DFT results

Within DFT-HSE06, CrRbS₂ (space group R3̄m, #166) is found to have a calculated band gap of 2.5 eV. MnBe₂K₂Te₄ (space group I222, #23) was studied in DFT-r2SCAN, where its formation energy equals -0.8 eV/atom. ZnCu₆Pd (space group P4/mmm, #123) was studied in DFT-r2SCAN, where its formation energy equals -0.1 eV/atom. Within r2SCAN+rVV10, Na₂RbP (space group Pmmn, #59) is found to have a calculated band gap of 0.6 eV.